Calculated properties

trigonal Ca₂Ni₅Zn₅ (No. 164); r2SCAN meta-GGA; calculated band gap E_g: 0.00 eV
orthorhombic SiGe₇ (No. 38), point defect Al_Ge (site 2 of 5), 1 of 28 replaced; PET-MAD-S 1.6 (machine-learned potential); substitution energy E_sub: -0.05 eV
(001)-oriented monoclinic PdNiGeSi surface (No. 11), 12.0 Å thin film; DFT-LDA; work function Φ: 4.81 eV
(100)-oriented orthorhombic Ti₂Ni₂GeSi surface (No. 31), 3.6 Å thin film; DFT (PBE) (remark: doubtful: it includes the strain energy of another functional's geometry); surface energy σ: 2.09 J/m^2
monoclinic HfZrSi₂ (No. 14); revPBE (remark: doubtful: it includes the strain energy of another functional's geometry); heat of formation: -0.85 eV atom⁻¹
PtSeS, sheet; LAK (remark: doubtful: the cell and its end members may not have kept one structure); mixing energy relative to isostructural PtS₂ and PtSe₂ sheets: 4.572 meV/atom
(101)-oriented tetragonal Ni₂TlS₂ surface (No. 139), 10.7 Å thin film; r2SCAN meta-GGA; D(E) averaged from about 0.2 eV below to about 0.2 eV above E_F: 0.855 states/eV per atom
monoclinic MgZnCl₄ (No. 12); PBE+D3(BJ); V/N: 21.6 A^3/atom
hexagonal TiNb₂MoN₄ (No. 187), point defect Va_Nb×, 32-atom simulation cell; DFT (PBE) (remark: doubtful); D(E) averaged from about 0.4 eV below to about 0.4 eV above E_F: 0.396 states/eV per atom; net magnetic moment of the simulation cell (spin only): 2.485 μ_B; largest on-site spin moment: 0.478 μ_B
(110)-oriented zinc blende GaAs surface, 16.3 Å thin film; HSE06@PBE; E_vac − E_CBM: 4.00 eV; vs measured: electron affinity = 4.07 eV (single crystal, (110) face, photoelectric threshold minus gap)
CaN2 (I4/mmm), (100) surface, 10.6 Å film; DFT (PBE) (remark: doubtful: it includes the strain energy of another functional's geometry); surface energy σ: 0.50 J/m^2
rock-salt HfN (Fm-3m); r2SCAN meta-GGA; D(E) averaged from about 0.2 eV below to about 0.2 eV above E_F: 0.298 states/eV per atom; mean carrier speed at the Fermi energy: 11.13 10⁵ m/s
trigonal InGaAsSb (No. 156), point defect Ga_Sb×, 36-atom host supercell, chemical potentials taken from the elemental phases; r2SCAN meta-GGA (remark: doubtful: it includes the strain energy of another functional's geometry); ΔE_f: 1.32 eV
(11-20)-oriented trigonal HgZnSSe surface (No. 156), 6.1 Å thin film; r2SCAN meta-GGA; surface energy σ: 0.29 J/m^2
trigonal Sc₂Ge₂Se₅ (No. 164), freestanding sheet, 2 ML; DFT (PBEsol); calculated E_g (direct): 0.844 eV
(11-20)-oriented rhombohedral In₃GaN₄ surface (No. 160), 6.9 Å thin film; HSE06 hybrid DFT; E_vac − E_CBM: 4.34 eV
tetragonal CrTiN₂ (No. 123); DFT-LDA; magnetic moment: 0.57 μB/atom
(100)-oriented rutile GeO₂ surface, 11.0 Å thin film; RPBE; E_vac − E_CBM: 5.89 eV
SnSi3Ge4 (I-42m), neutral Ge interstitial, 32-atom cell, from the pure elements; DFT (PBEsol); ΔE_f: 3.06 eV
Si2C (Imm2), (100) surface, 9.7 Å film; DFT (PBEsol) (remark: doubtful: it includes the strain energy of another functional's geometry); surface energy σ: 1.78 J/m^2
orthorhombic KNa₂AuO₂ (No. 58), point defect Va_O×, 24-atom host supercell, chemical potentials taken from the elemental phases; SevenNet-l3i5 (machine-learned potential); ΔE_f: 3.33 eV
tetragonal Al₂PSb (No. 115); HSE06 hybrid DFT; calculated maximum gap around the Fermi energy: 1.278 eV; calculated gap between the highest occupied and lowest unoccupied levels: 1.278 eV
trigonal Ni₂In₃ (No. 164), point defect Sn_In (6-fold site), 1 of 18 replaced; DFT-LDA (remark: doubtful: it includes the strain energy of another functional's geometry); substitution energy E_sub: 0.11 eV
(101)-oriented tetragonal BeTa₂ surface (No. 140), 7.5 Å thin film; DFT (PBEsol); average nearest-neighbor distance: 2.444 angstrom; vertical distance between the film's topmost and bottommost nuclei: 6.032 angstrom; shortest interatomic distance d_min: 2.349 angstrom